DFT results

When an N atom (bonded to 3 Si at 1.66 to 1.84 Å; 2.8 Å from the defect's centre; 0.9 Å into the amorphous Si3N4 from the interface) at an O vacancy (charge -2; 0.4 Å into the amorphous SiO2 from the interface) in a stack of SiO2-covered Si3N4 is calculated with HSE06 ΔSCF (remark: atoms' shifts narrowly missed their lab check; one small model of the interface; the carrier is trapped on other atoms nearby), the ΔEB(N 1s) referenced to the average line position inside the a-Si3N4 layer without the defect is -2.08 eV. When an N atom (in C6H18N3Sn; bonded to 2 C and Sn; one of 3 alike) of the adsorbed product of the step O-H* + Sn(NMe2)4 → O-Sn(NMe2)3* + HNMe2 on OH/H-terminated Si(100)-(2×1) (one of each per dimer, all OH on the same side of the dimer row) (areal coverage of 0.85 per square nanometer) is calculated with PBEsol ΔSCF on r2SCAN+rVV10 geometries (remark: not checked against measurements; the surface is metastable, as it has a lower form; the product may have lower forms), the ΔEB(N 1s) vs. gas-phase Sn[N(CH3)2]4 (N bonded to 2 C and Sn) is -0.18 eV. We ran HSE06 ΔSCF on r2SCAN geometries on the N–Sb complex (NGe–SbGe) in germanium (at the measured lattice, charge 0, atom: N with 3 Ge at 1.94 to 1.95 Å, part of the defect) (remark: such values missed their lab check; one k-point can split like atoms by about 0.3 eV) and found that its N 1s binding energy minus that of nitrogen substituting for germanium in charge state -1 is 0.24 eV. We ran r2SCAN ΔSCF on r2SCAN+rVV10 geometries on an N atom (in C4H13N2Si; bonded to 2 C and Si) of reacted SiH(NMe2)3 (split into C4H13N2Si (on Ga and N) and C2H6N (on Ga)) on bare GaN(10-10) (coverage 1.01 per nm²) (remark: not checked against measurements; other products may be lower) and found that its shift in nitrogen 1s binding energy from that of nitrogen bonded to 2 C and Si in tris(dimethylamino)silane vapour is -0.05 eV, its initial-state N 1s CLS (ref.: N bonded to 2 C and Si in gas-phase TDMAS, SiH(NMe2)3) is 1.16 eV and its final-state (screening) part of the N 1s shift relative to N bonded to 2 C and Si in gaseous SiH(NMe2)3 is -1.21 eV. We ran PBEsol ΔSCF on r2SCAN+rVV10 geometries on an N atom (bonded to 2 C and Hf, and to Zn of the surface; one of 2 alike) of intact adsorbed Hf(NMe2)4 on hydroxylated (0001) surface of wurtzite ZnO with 5.6 bridging OH groups per nm² (areal coverage of 0.92 per square nanometer) (remark: not checked against measurements; the slab has an unscreened polarization field; a bond of the surface opens) and found that its N 1s binding energy shift relative to N bonded to 2 C and one Hf in gas-phase TDMAH is -1.68 eV. When an N atom (in ClH2NOV; bonded to 2 H and V; donating an H bond to O) of the adsorbed product of the step O-VOCl2* + NH3 → O-VOCl(NH2)* + HCl (earlier: VOCl3 binds at O-H and loses Cl as HCl) on α-cristobalite SiO2(101) with 4.9 single silanols per nm² (coverage 0.61 per nm²) is calculated with HSE06 ΔSCF on r2SCAN+rVV10 geometries (remark: not checked against measurements; the product may have lower forms), the N 1s binding energy shift relative to N bonded to 3 H in gas-phase NH3 is -1.25 eV. We ran PBEsol ΔSCF on HSE06 geometries on an N atom (bonded to 3 Ga at 1.86 to 2.02 Å and 1 Al at 1.91 Å; 3.2 Å from the defect's centre; 1.7 Å into the Al0.25Ga0.75N from the interface at the N face (000-1) of GaN) at an N vacancy (charge +3; 1.6 Å into the Al0.25Ga0.75N from the interface at the N face (000-1) of GaN) in a stack of pseudomorphic Al0.25Ga0.75N/GaN(0001) (remark: atoms' shifts narrowly missed their lab check; one small model of the interface; the alloy is an ordered stand-in) and found that its N 1s CLS vs. the same atom with the defect absent is 1.16 eV, its initial-state contribution to the N 1s core-level shift relative to the same atom without the defect is 1.31 eV and its N 1s chemical shift due to final-state effects, relative to the same atom in the defect-free system is -0.15 eV. We ran r2SCAN ΔSCF on HSE06 geometries on an N atom (bonded to 1 H at 1.00 Å and 2 Si at 1.67 to 1.73 Å; bonded to the added H; 3.9 Å into the amorphous Si3N4 from the interface at the N face (000-1) of Al0.25Ga0.75N) at interstitial H (charge +1; 4.7 Å into the amorphous Si3N4 from the interface at the N face (000-1) of Al0.25Ga0.75N) in a stack of Si3N4/Al0.25Ga0.75N (polar faces) (remark: atoms' shifts narrowly missed their lab check; one small model of the interface) and found that its N 1s CLS vs. the same atom with the defect absent is 0.79 eV. We ran r2SCAN ΔSCF on r2SCAN+rVV10 geometries on an N atom (in C5H9N2, which has no bond to the surface; bonded to 3 C; one of 2 alike) of reacted 1,3-dimethylimidazol-2-ylidene (turned into C5H9N2 (with H from the slab, with no bond to the surface)) on hydroxylated anatase TiO2(001), with 4.7 terminal OH per nm² (coverage 0.78 per nm²) (remark: not checked against measurements; the real surface's full reconstruction is left out; other products may be lower) and found that its ΔEB(N 1s) relative to N bonded to 3 C in gas-phase IMe is 2.06 eV, its initial-state part of the N 1s shift (relative to N bonded to 3 C in gaseous IMe) is 3.06 eV and its final-state (screening) part of the N 1s shift (relative to N bonded to 3 C in gaseous IMe) is -1.00 eV. When an N atom (bonded to 2 C and Hf; one of 2 alike) of intact adsorbed HfCp(NMe2)3 on bare Mo(110) (coverage 0.89 per nm²) is calculated with RPBE ΔSCF on r2SCAN+rVV10 geometries (remark: not checked against measurements; partly dissociated, with a bond stretched by over 18%), the core-level N 1s binding-energy shift (relative to N bonded to 2 C and Hf in gaseous HfCp(NMe2)3, a mean over 3 such atoms, after adding the adsorbate-free surface's work function) is -0.46 eV. We ran r2SCAN ΔSCF on the Sc–Si complex (ScAl–SiAl) in aluminum nitride (charge -1, atom: N with 1 Si at 1.78 Å, 2 Al at 1.84 to 1.85 Å and 1 Sc at 2.14 Å, 1.8 Å from the defect) (remark: such values missed their lab check) and found that its N 1s core-level shift relative to the perfect crystal is -0.93 eV, its initial-state N 1s binding-energy shift with respect to the pristine crystal is -0.65 eV and its final-state term of the N 1s CLS (referenced to the defect-free bulk) is -0.28 eV.